Compound & Space group & Case & Method & Remark & Result & measured \\
\hline
wurtzite InSb & - & - & r2SCAN meta-GGA & - & net spin moment 0.00 Bohr magnetons per atom & - \\
Ga$_{4}$SnO$_{7}$ & #31 & - & HSE06 hybrid DFT & - & calculated E$_{g}$ 3.90 eV & - \\
AuBi23Te24Se24 & Cm & - & r2SCAN+rVV10 & - & bulk modulus B 27 GPa & - \\
Pd2MnSn & Fm-3m & (110) surface & r2SCAN meta-GGA & - & hydrogen adsorption energy calculated with the r²SCAN functional -0.37 eV; energy of adsorption of CO (r²SCAN meta-GGA) -0.931 eV; ΔE(H*) − ΔE(CO*) computed with r2SCAN 0.56 eV & - \\
InAlBi$_{2}$ & #122 & - & DFT (PBEsol) & - & density 6.68 g/cc; energy above the convex hull of competing phases 78 meV atom⁻¹; N(E$_{F}$) 0.01 per eV per atom & - \\
TlBC$_{4}$N$_{4}$ & #88 & - & r2SCAN+rVV10 & - & density 3.14 g/cc; energy above the convex hull of competing phases 510 meV atom⁻¹; atomization energy per atom 5.65 eV/atom & density 2.895 g/cm³ (tetragonal, calculated from X-ray cell) \\
Ba$_{2}$Zn$_{4}$Sn$_{3}$Si (103) surface & #99 & - & r2SCAN meta-GGA & on the second side of (103), C next to Ba, H to Ba and Si & r2SCAN E$_{act}$ for surface dissociation of CH$_{4}$ (gas-phase initial state) 1.433 eV; r2SCAN E$_{act}$ for CH$_{4}$_ads dissociation 1.59 eV; TS energy for CH$_{4}$ bond scission calculated with the r2SCAN meta-GGA 1.43 eV & - \\
YCo$_{2}$GeC & #63 & - & r2SCAN meta-GGA & - & bulk modulus B 152 GPa & - \\
sigma-phase Ta$_{11}$Al$_{4}$ (001) surface & - & - & r2SCAN meta-GGA & - & surface energy per unit area 2.46 J m⁻² & - \\
CaZnO$_{2}$ & #62 & - & QSGW & - & calculated E$_{g}$ 5.61 eV & - \\
Sc$_{6}$IrO$_{12}$ & #148 & - & HSE06 hybrid DFT & - & calculated E$_{g}$ (direct) 2.30 eV; calculated fundamental gap including spin–orbit effects 1.91 eV & - \\
Cs$_{3}$CdTe$_{3}$ & #12 & - & DFT (PBEsol) & - & net spin moment 0.00 Bohr magnetons per atom & - \\
Mg$_{5}$NbRh$_{6}$ (10$\bar{1}$0) surface & #164 & - & r2SCAN meta-GGA & - & WF 3.98 eV & - \\
Y$_{3}$InN$_{2}$ & #194 & - & DFT-LDA & - & bulk modulus B 114 GPa & - \\
Mg$_{8}$HgCd$_{23}$Se$_{32}$ & #111 & - & HSEsol & - & net spin moment 0.00 Bohr magnetons per atom & - \\
BaGe$_{2}$P$_{2}$ & #105 & - & r2SCAN+rVV10 & - & bulk modulus B 57 GPa & - \\
MnNi$_{2}$ (113) surface & #123 & - & r2SCAN meta-GGA & - & r2SCAN E$_{ads}$(CH$_{4}$, molecular) -0.07 eV & - \\
La2ZnNiO6 & R-3 & - & r2SCAN+U & - & bulk modulus B 175 GPa & - \\
TiVC$_{2}$ (10$\bar{1}$4) surface & #166 & - & the study of adsorption in HSE06+D4 (starting from r2SCAN's structures) & - & ΔE$_{ads}$ of H (HSE06-D4) -0.27 eV; OH adsorption energy (HSE06+D4) 0.10 eV; ΔΔE_ads(H − OH) with the D4-corrected HSE06 hybrid functional -0.37 eV & - \\
YZrNi2 & P21/m & - & r2SCAN meta-GGA & - & density 6.78 g/cc; energy above the convex hull of competing phases 5 meV atom⁻¹; atomization energy per atom 5.18 eV/atom; N(E$_{F}$) 0.68 per eV per atom & - \\
Y$_{2}$FeC$_{2}$ & #12 & - & r2SCAN+rVV10 & - & surface energy for the energetically favored orientation and termination 1.28 J m⁻²; work function ϕ of the energetically favoured termination of the easiest-to-form crystal face 2.78 eV & - \\
Ba$_{4}$GaTaO$_{8}$ & #65 & - & r2SCAN meta-GGA & - & density 7.02 g/cc; energy above the convex hull of competing phases -17 meV atom⁻¹; atomization energy per atom 5.96 eV/atom & - \\
Hg$_{2}$TeSe & #160 & - & r2SCAN+rVV10 & - & equilibrium crystal shape (ECS) elongation 1.09; flatness of the Wulff construction 1; percentage of total facet area from the dominant form in the equilibrium morphology 51 %; area-weighted mean surface energy from the Wulff construction 0.259 J m⁻²; E$_{f}$ of a 5 nm nanoparticle -0.112 eV/atom; sphericity of the equilibrium crystal shape 0.92 & - \\
Ni$_{4}$Pd & #71 & - & r2SCAN meta-GGA & - & bulk modulus B 206 GPa & - \\